{"formula": "hydroxylated α-Al2O3(0001), with 15.3 bridging OH per nm²", "case": "C atom (in a molecule with no bond to the surface; bonded to H, 2 C and Ru; C-C 1.43 to 1.52 Å, C-Ru 2.16 Å; one of 4 alike) of intact adsorbed (benzene)(1,3-cyclohexadiene)ruthenium, coverage 0.73 per nm²", "xc": "HSE06 ΔSCF on r2SCAN+rVV10 geometries", "remark": "its lab check passed, but had no case like this", "core-level C 1s binding energy (from the vacuum level of the adsorbate-free surface, calibrated to one measured line) [eV]": 288.28}
{"formula": "(0001) face of ruthenium with 25% of its hcp hollows filled by oxygen in a 2×2 superstructure", "case": "C atom (bonded to H and 2 C, and to Ru of the surface; one of 2 alike) of intact adsorbed Pt(MeCp)Me3, coverage 0.99 × 10¹⁴ cm⁻²", "xc": "r2SCAN ΔSCF on r2SCAN+rVV10 geometries", "remark": "its lab check passed, but had no case like this; partly dissociated, with a bond stretched by over 18%", "core-level C 1s binding energy (from the Fermi level, calibrated to one measured line) [eV]": 283.37}
{"formula": "hydroxylated wurtzite ZnO(0001), with 5.6 bridging OH per nm²", "case": "C atom (in C4H12InN2; bonded to 3 H and N; C-N 1.44 Å; one of 2 alike) of the adsorbed product of the step O-H* + In(NMe2)3 → O-In(NMe2)2* + HNMe2, coverage 0.92 per nm²", "xc": "HSE06 ΔSCF on r2SCAN+rVV10 geometries", "remark": "its lab check passed, but had no case like this; the slab has an unscreened polarization field; the slab's own field lowers the top's lines by roughly 0.2 eV against the substrate's; the product may have lower forms", "core-level C 1s binding energy (from the vacuum level of the adsorbate-free surface, calibrated to one measured line) [eV]": 288.40}
{"formula": "clean Cu(111)", "case": "C atom (bonded to 2 H, N and C) of intact adsorbed AlH3(NEtMe2), coverage 1.14 × 10¹⁴ cm⁻²", "xc": "RPBE ΔSCF on r2SCAN+rVV10 geometries", "remark": "its lab check passed, but had no case like this; at best metastable, as a reacted form is lower; the hole is probably overscreened in this small cell", "core-level C 1s binding energy (from the Fermi level, calibrated to one measured line) [eV]": 286.28}
{"formula": "bare, unpassivated NiSi(010) (space group No. 62, Pnma setting, b shortest)", "case": "C atom (bonded to O and Co) of intact adsorbed CoCp(CO)2, coverage 0.89 × 10¹⁴ cm⁻²", "xc": "PBEsol ΔSCF on r2SCAN+rVV10 geometries", "remark": "its lab check passed, but had no case like this; the thin slab distorts; the surface is metastable, as it has a lower form; partly dissociated, with a bond stretched by over 18%", "core-level C 1s binding energy (from the Fermi level, calibrated to one measured line) [eV]": 285.92}
{"formula": "α-cristobalite SiO2(101) with 2.4 OSiMe3 and 2.4 OH per nm²", "case": "C atom (in C5H5F3O2; bonded to O and 2 C, and to C of the surface) of reacted trifluoroacetylacetone (enol) (turned into C6H8F3O2 (with CH3 from the slab, on Si)), coverage 0.61 per nm²", "xc": "r2SCAN ΔSCF on r2SCAN+rVV10 geometries", "remark": "its lab check passed, but had no case like this; one of several forms of this termination; other products may be lower", "core-level C 1s binding energy (from the vacuum level of the adsorbate-free surface, calibrated to one measured line) [eV]": 292.06}
{"formula": "bare (001) surface of monoclinic HfO2", "case": "C atom (in C4H10Al; bonded to 2 H, C and Al) of reacted AlEt3 (split into C4H10Al (on Hf and O) and C2H5 (on Hf)), coverage 0.95 × 10¹⁴ cm⁻²", "xc": "r2SCAN ΔSCF on r2SCAN+rVV10 geometries", "remark": "its lab check passed, but had no case like this; the surface is metastable, as it has a lower form; other products may be lower", "core-level C 1s binding energy (from the vacuum level of the adsorbate-free surface, calibrated to one measured line) [eV]": 288.81}
{"formula": "Cl-terminated Si0.5Ge0.5(100)-(2×1) (one Cl per dimer atom)", "case": "C atom (in C5H5; bonded to 2 H and 2 C) of reacted MgCp2 (turned into C10H10ClMg (with Cl from the slab, on Cl and Si)), coverage 0.82 × 10¹⁴ cm⁻²", "xc": "PBEsol ΔSCF on r2SCAN+rVV10 geometries", "remark": "its lab check passed, but had no case like this; one random arrangement of the alloy; other products may be lower", "core-level C 1s binding energy (from the vacuum level of the adsorbate-free surface, calibrated to one measured line) [eV]": 290.24}